Crystal & Symmetry & System & measured & Theory & Remark & Result \\
\hline
rhombohedral BeHgZn2S4 (beryllium mercury zinc sulfide) & R3m & cadmium-on-zinc substitution (site 2 of 2), 1 out of 8 & - & HSE06 hybrid DFT & - & calculated widest gap near the Fermi level 1.998 eV; calculated gap between filled and empty levels 1.998 eV \\
tetragonal AgAlSiTe4 & I-4 & neutral aluminum vacancy, 35-site supercell & - & HSE06 hybrid DFT & doubtful: a missing or small moment may come from starting with too little spin, or none & calculated widest gap near the Fermi level 0.788 eV; calculated gap between filled and empty levels 0.000 eV \\
tetragonal MgBeSi2As4 & I-4 & neutral silicon vacancy (site 2 of 2), 64-site supercell & - & HSE06 hybrid DFT & - & calculated widest gap near the Fermi level 0.839 eV; net spin moment of the cell 2 μB; largest spin moment on one atom 0.199 μB \\
ordered InSe0.5S0.5 & - & neutral selenium vacancy in a sheet, 32-site supercell & - & r2SCAN meta-GGA & - & calculated widest gap near the Fermi level 1.347 eV; calculated gap between filled and empty levels 1.347 eV \\
monoclinic CaAl2O4 (calcium aluminum oxide) & P21/m & germanium-on-oxygen substitution (site 2 of 4), 1 out of 32 & - & HSE06 hybrid DFT & - & calculated widest gap near the Fermi level 2.537 eV; calculated gap between filled and empty levels 2.537 eV \\
YScN2 & R3m & O substituting for N (site 8 of 8), 1 in 24 & - & HSE06 hybrid DFT & - & calculated widest gap near the Fermi level 0.960 eV; calculated gap between filled and empty levels 0.000 eV \\
1T-SnSe2 & P-3m1 & hafnium-on-tin substitution, 11.1% Hf doping & undoped SnSe2 (P-3m1): band gap = 1.0 eV & r2SCAN+D3(BJ) & - & calculated widest gap near the Fermi level 0.823 eV; calculated gap between filled and empty levels 0.823 eV \\
stibnite Sb2S3 & - & - & band gap = 1.72 eV (orthorhombic, 298 K, direct) & r2SCAN+rVV10 & - & calculated widest gap near the Fermi level 1.502 eV; calculated gap between filled and empty levels 1.502 eV \\